When FeInF3 (space group I4/mcm) is calculated with r2SCAN+U shifted to the HSE06 gap, the onset of direct absorption at 1 per μm is 3.74 eV, the computed onset above band gap is 0.92 eV, the onset of direct absorption at 10 per μm is 4.08 eV, the direct absorption at 589 nm is 0.00 per μm and the efficiency of an ideal solar cell 0.5 μm thick by direct absorption is 0.4 %.